Calculated properties

gaseous SiMe2(NHtBu), name: (tert-butylamido)dimethylsilicon
functional: binary-encounter-Bethe (BEB) theory on G0W0 levels//ωB97X-D3(BJ)
remark: not checked against measurements
electron energy at the peak of the ionization cross section: 70 eV

Ge(110), with one H on each top Ge atom, etch step (*Ge)(*GeH)2Ge(NH2) + HF(g) → (*Ge)(*GeH)GeF(NH2) + *GeH2 (HF breaking the Ge-Ge chain bond), 1.36 nm² cell
functional: HSE06-D3(BJ)//r²SCAN+rVV10
remark: r2SCAN+rVV10 missed its lab check on barriers
activation barrier (from the adsorbed state): 2.53 eV
transition-state energy (relative to the separated reactants): 1.93 eV
reverse barrier: 1.04 eV

bare Al(111), ordered monolayer of the thiol C10H5F17S (R-SH → RS* + ½ H2, R = 1H,1H,2H,2H-perfluorodecyl), 3.63 molecules per nm², 1 per cell
functional: optB88-vdW on rev-vdW-DF2 geometries
remark: this kind of calculation missed its lab check; such changes were mostly too negative; noisy by about 0.05 eV; a thicker slab binds a little more weakly
change in work function on coating: 0.54 eV

α-Al2O3 in R-3c, Ag on Al's site, net spin 1 μB at charge +1 and 2 μB at charge 0
functional: HSE06 + one-dimensional multiphonon theory
remark: from an extrapolated curve; other routes probably dominate; depends on where the coupling is taken; such values missed their lab check badly, and real capture can be far faster
direct multiphonon capture cross-section at 300 K (hole capture at charge 0): 8.9e-21 cm²
direct multiphonon capture cross-section at 150 K (hole capture at charge 0): 1.2e-20 cm²
direct multiphonon capture cross-section at 450 K (hole capture at charge 0): 8e-21 cm²
direct multiphonon capture coefficient at 300 K (hole capture at charge 0): 7.1e-14 cm³/s
activation energy of the capture cross-section near 300 K (hole capture at charge 0): -0.01 eV

InP in F-43m, recoiling P atom, bonded to 4 In, 144-atom cell at 0 K, kicked about 3° off [111], 68° from pointing at a bonded neighbour, on a line that passes 2.2 Å from the In atom 4.4 Å ahead, one trajectory after a recoil of 9.09 eV
functional: r²SCAN molecular dynamics
distance of the struck atom from its site (at 4.31 fs): 0.32 Å
distance of the struck atom from its site (at 5.84 fs): 0.43 Å
distance of the struck atom from its site (at 8.96 fs): 0.66 Å
distance of the struck atom from its site (at 12.2 fs): 0.88 Å
distance of the struck atom from its site (at 17.26 fs): 1.21 Å
distance of the struck atom from its site (at 26.29 fs): 1.77 Å

aqueous cleavage of the Si-Ge bond of Si(OH)2-Ge on an edge of a ten-atom cage cut from silicon and capped with H, as on a (100) face, with Si elsewhere (a cluster model of SiGe) by water, associative mechanism, in pure water, 3 extra water molecules treated explicitly
functional: ωB97M-V/SMD//B3LYP-D4
remark: this method missed its lab check
Gibbs energy of the product complex relative to the separated reactants (25 °C): -58.1 kJ/mol

stibnite Sb2S3 in Pnma, C on Sb's site, on the 4c site with 5 S neighbours at a mean 2.70 Å
functional: r²SCAN+rVV10
Bader charge of the C atom (defect charge +1): -0.52 e
Bader charge of the C atom (defect charge 0): -0.46 e
Bader charge of the C atom (defect charge -1): -0.49 e

amorphous InGaZnO4 (cooled at 3 K/ps), O atom (bonded to 3 In and 1 Zn; 3.77 Å from the defect) at an O vacancy with one H 4.4 Å away (charge +1; as H on metal; the missing O was bonded to 2 Ga and 1 Zn; the metals nearest to the vacant site are Ga at 1.8 Å, Ga at 2.0 Å, Zn at 2.7 Å, Zn at 2.9 Å and Zn at 3.2 Å)
functional: DFT-r2SCAN
remark: not checked against measurements; a learned potential made the glass; without the cell's charged background, about 0.2 eV higher per unit of positive charge; with the core hole its sign may differ
initial-state O 1s binding-energy shift (relative to its element's mean in the defect-free film): 0.49 eV
initial-state O 1s binding-energy shift (relative to the same atom without the defect): 0.04 eV

a-InGaO (In:Ga = 1:2), O atom (bonded to 2 In and 1 Ga at 1.79 to 2.15 Å), quenched sample no. 8, free of defects
functional: DFT-r2SCAN
remark: such values missed their lab check; a learned potential made the glass
quadrupole coupling C_Q of ¹⁷O: 4.79 MHz
field-gradient asymmetry η: 0.54

a-InGaO (In:Ga = 1:1), In atom (neighbours O at 2.07, 2.07, 2.13, 2.17 and 2.18 Å; nearest metal Ga at 3.14 Å; 2.66 Å from the defect) at interstitial H (charge +1; as a hydroxyl; nearest metals In at 2.7 Å, In at 2.7 Å, In at 2.8 Å, Ga at 3.0 Å and Ga at 3.4 Å)
functional: HSE06 ΔSCF on r²SCAN geometries
remark: not checked against measurements; a learned potential made the glass; without the cell's charged background, about 0.2 eV higher per unit of positive charge
core-level In 3d binding-energy shift (relative to its element's mean in the defect-free film): 0.35 eV

clean Mo(110) surface, band of the symmetric W-C stretch of C bonded to O and W (mixed with the skeletal bend at C bonded to O and W; one mode per cell) at the reacting site after the step W(CO)6 → W(CO)5* + CO*, supercell cross-section 1.1 nm²
functional: r²SCAN+rVV10
remark: such values missed their lab check in r2SCAN+rVV10; the product may have lower forms
harmonic wavenumber: 432 cm-1

Al(EtCp)Cl2 adsorbed on Al/Ru-terminated RuAl(110)
functional: rev-vdW-DF2
remark: an adsorbate's ring lies on the surface, and has nearly left its metal
zero-point energy change on adsorption: -0.08 eV
net Bader charge on the adsorbate: -0.52 e
work function change on adsorption (one adsorbate per 1.77 nm²): -0.37 eV
highest harmonic wavenumber of the adsorbate: 3076 cm-1

bare GaP(110), etch step COF2(g) → COF (on 1 P) + F (on 1 Ga) (COF2 breaking its C-F bond), 1.25 nm² cell
functional: rev-vdW-DF2//r²SCAN+rVV10
remark: not checked against measurements; the path starts from an adduct; the saddle covers only a later part of the step
activation barrier (from the adsorbed state): 0.05 eV
transition-state energy (relative to the separated reactants): -0.62 eV
overall barrier (largest rise from any state to a later one): 0.05 eV

clean AlN(10-10) surface, C atom (bonded to O and W, and to N of the surface; C-O 1.29 Å, C-W 2.20 Å, C-surface N 1.44 Å) of intact adsorbed W(CO)6, surface coverage 1.08 nm⁻²
functional: r²SCAN+rVV10
remark: at best metastable, as a reacted form is lower; a bond of the surface opens
height above the adsorbate-free surface's top heavy atom: 1.4 Å

BN in F-43m, C on B's site next to C on B's site, charge 0, C2v symmetry, atom: the other of the defect's two C, with 3 N and 1 C as neighbours
functional: PBEsol at r²SCAN's lattice
single-atom (Einstein) wavenumber (stiffest axis, with all other atoms held): 1036 cm-1

monoclinic HfO2 with a fluorinated (001) face carrying bridging fluorine at an areal density of 7.6 nm⁻², surface Hf atom (bonded to 4 O and 2 F, and to N of the adsorbate; 0.9 Å below the adsorbate-free surface's top heavy atom) beside reacted trisilylamine (split into H6NSi2 (on Hf) and SiH3 (on O)), surface coverage 0.95 nm⁻²
functional: PBEsol ΔSCF on r²SCAN+rVV10 geometries
remark: its lab check passed, but had no case like this; one of several forms of this termination; the surface is metastable, as it has a lower form; other products may be lower; less sure for a transition metal in a compound
core-level Hf 4f7/2 binding-energy shift (relative to the substrate's own line): 0.24 eV

Si/Ti-terminated Ti5Si3(0001) with one Ti atom 0.2 Å below the surface replaced by Ir
functional: rev-vdW-DF2
height of Ir above the clean surface's top atoms: -0.46 Å
displacement of Ir from the lattice site: 0.30 Å
distance from Ir to the nearest Si: 2.44 Å
distance from Ir to the nearest Ti: 2.79 Å
Bader charge of Ir: -1.53 e
largest displacement of a host atom: 0.18 Å

elementary step CH3C(O)CHC(CH2)O* → CH3CCHC(CH2)O* + O* on the Al/Cu-terminated η2-CuAl(001) surface, with cell axes ordered b < c < a
functional: optB88-vdW//rev-vdW-DF2
remark: not checked against measurements
reaction energy (each species adsorbed separately): -0.29 eV

amorphous In-Ga oxide (In:Ga = 1:5), O atom (bonded to 3 Ga; 3.32 Å from the defect) at an O vacancy (charge 0; the missing O was bonded to 2 In and 2 Ga; nearest metals Ga at 1.0 Å, Ga at 2.2 Å, In at 2.2 Å, In at 2.8 Å and Ga at 3.2 Å)
functional: DFT-r2SCAN
remark: such values missed their lab check; a learned potential made the glass
quadrupole coupling C_Q of ¹⁷O: 6.03 MHz
field-gradient asymmetry η: 0.13

H-passivated Si(100)-2×1 surface made up of H–Si–Si–H dimers, band of the Si-H stretch of SiH bonded to three Si (the lower in wavenumber of 2 such; one mode per cell) at the reacting site after the step Si-H* + Mo(NtBu)2(NMe2)2 → Si-Mo(NtBu)2(NMe2)* + HNMe2, supercell cross-section 1.2 nm²
functional: DFT-PBEsol
remark: not checked against measurements; the product may have lower forms; rough, from few k-points
infrared intensity (per cell, summed over both in-plane directions): 26 km/mol

Ta2AlC in No. 194, Sc_Al defect
functional: DFT-r2SCAN
magnetic moment of Sc: 0 μB
relaxation volume: 6.9 Å³
shortest Sc-Ta distance: 2.91 Å
shortest Sc-Al distance: 3.05 Å

gas-phase reaction (MeCp)PtMe3 + HBr → Pt(CH3)3Br + MeCpH, MeCpH: 1-methylcyclopentadiene
functional: transition-state theory with Eckart tunneling on PW6B95-D3(BJ)//ωB97X-D3(BJ)
remark: the same calculation in ωB97M-V missed its lab check on rates
log10 of the rate constant in cm³ molecule⁻¹ s⁻¹ (100 °C, high-pressure limit): -23.6
log10 of the rate constant in cm³ molecule⁻¹ s⁻¹ (200 °C, high-pressure limit): -21.5
log10 of the rate constant in cm³ molecule⁻¹ s⁻¹ (300 °C, high-pressure limit): -20.1
log10 of the rate constant in cm³ molecule⁻¹ s⁻¹ (400 °C, high-pressure limit): -19.1

hydroxylated α-cristobalite SiO2(101) (single silanols, 4.9 OH/nm²), surface O atom (bonded to H and Si, and to Ni of the adsorbate; 0.3 Å below the adsorbate-free surface's top heavy atom) beside the adsorbed product of the step O-Ni(C5H5)* + H2S → O-Ni(SH)* + CpH (earlier: NiCp2 binds at O-H and loses Cp as CpH), surface coverage 0.61 nm⁻²
functional: r²SCAN+rVV10
remark: the product may have lower forms
bond length O-H: 0.97 Å
bond length O-Si: 1.68 Å
bond length O-Ni (to the adsorbate): 2.09 Å

amorphous mixed oxide of indium, gallium and zinc in the atomic proportions 1:2:1, O atom (bonded to 1 In, 1 Ga and 2 Zn; 2.78 Å from the defect) at an O vacancy with one H 2.4 Å away (charge -1; as H on metal; the missing O was bonded to 3 Ga; the metals nearest to the vacant site are Ga at 1.4 Å, Zn at 2.0 Å, Ga at 2.3 Å, Zn at 3.0 Å and Ga at 3.2 Å)
functional: HSE06 on r²SCAN geometries
remark: such values missed their lab check; a learned potential made the glass; metals trap two of the electrons, and in HSE06 such forms are almost never as stable as charge +1
quadrupole coupling C_Q of ¹⁷O: -3.29 MHz

alpha-gallium nitride, Rh_i defect, charge 0, spin 1/2, about C1 symmetry, nucleus: Ga with 4 N at 1.89 to 2.12 Å and 1 Rh at 2.30 Å, 2.3 Å from the atom with the most spin
functional: DD-PBE0 on HSE06 geometries
remark: the isotropic part lacks core polarization
isotropic ⁶⁹Ga hyperfine coupling a: -64.3 MHz
axial ⁶⁹Ga hyperfine coupling b (A∥ = a + 2b): 4.91 MHz

free-standing rock-salt (Fm-3m) ZnO(100) slab with 8 cation layers, 2×2 lateral supercell (A = 36 Å²), top and bottom surfaces each carrying 2 HF
functional: r²SCAN+rVV10
remark: not checked against measurements
mean bond length in cation layer 1 (counted from the surface, mean of both faces): 1.961 Å
mean bond length in cation layer 2 (counted from the surface, mean of both faces): 2.141 Å
mean bond length in cation layer 3 (counted from the surface, mean of both faces): 2.128 Å
mean bond length in cation layer 4 (counted from the surface, mean of both faces): 2.130 Å

clean Ru(0001) surface after addition of 1.3 F/nm², recoil ejection of F from the surface, single recoil event of 4.323 eV, outermost F knocked outward at 0° to the surface normal, 3 F-Ru bonds to the substrate, 0.76 nm² supercell at 0 K
functional: r²SCAN molecular dynamics
remark: the fragment may still share charge with the slab where its flight was stopped
greatest force pulling the F back: 2.30 eV/Å
rise of the F at the greatest force: 0.62 Å
angle of its flight from the normal (as the F comes clear): 0 degrees
kinetic energy of its lateral motion (as the F comes clear): 0.00 eV
kinetic energy of the slab (as the F comes clear): 0.04 eV
largest displacement in the slab (as the F comes clear): 0.05 Å

the reaction CCHCCH(O)CH2CH2CC* → CCCH2CH2CH(C)O* + CHC* on Ir(100)
functional: harmonic transition-state theory on optB88-vdW//rev-vdW-DF2
remark: the same calculation in rev-vdW-DF2 missed its lab check on barriers
log10 of the forward rate constant in s⁻¹ (200 °C): -1.5
log10 of the forward rate constant in s⁻¹ (300 °C): 1.2
log10 of the forward rate constant in s⁻¹ (400 °C): 3.0
log10 of the backward rate constant in s⁻¹ (300 °C, per site at unit coverages): 0.2

product complex for the gas-phase ligand-exchange reaction ReF6 + AlCl3 → ReClF5 + AlCl2F, spin-1/2 state
functional: ωB97X-D3(BJ)
Al-F distance (bond that the reaction forms): 1.66 Å
Al-F Mayer bond order (bond that the reaction forms): 1.06

gas-phase reaction VCl3(SH) → VCl3 + SH
functional: a collision-limit estimate on CCSD(T)//PBE0-D3(BJ)
remark: not checked against measurements; the program warned about an electronic state
log10 of an upper bound on the high-pressure rate constant in s⁻¹ (200 °C): -7.8
log10 of an upper bound on the high-pressure rate constant in s⁻¹ (300 °C): -3.4
log10 of an upper bound on the high-pressure rate constant in s⁻¹ (400 °C): -0.4

a-GaZnO (Ga:Zn = 2:1), O atom (bonded to 2 Ga and 1 Zn; 3.38 Å from the defect) at interstitial H (charge +1; as a hydroxyl; nearest metals Ga at 2.2 Å, Ga at 2.4 Å, Ga at 2.6 Å, Ga at 3.1 Å and Zn at 3.3 Å)
functional: DFT-r2SCAN
remark: not checked against measurements; a learned potential made the glass; without the cell's charged background, about 0.2 eV higher per unit of positive charge; with the core hole its sign may differ
initial-state O 1s binding-energy shift (relative to its element's mean in the defect-free film): 0.10 eV
initial-state O 1s binding-energy shift (relative to the same atom without the defect): -0.02 eV

porous organosilicate glass (SiCOH) with two methyl groups to three Si (modelled as Si27C18O45H54), reaction Si-CH3 + CH3OH → Si-OCH3 + CH4 of one molecule with one Si-CH3 bond, at one 1.84 Å bond picked as typical, with the attacked Si bonded to 3 O and 1 C, and the leaving C to 3 H and 1 Si at angles of 109°, 111° and 112° to the bond, in the product
functional: r²SCAN+rVV10
remark: the glass is a bond-switching model
distance from the attacked Si to the molecule's O: 1.62 Å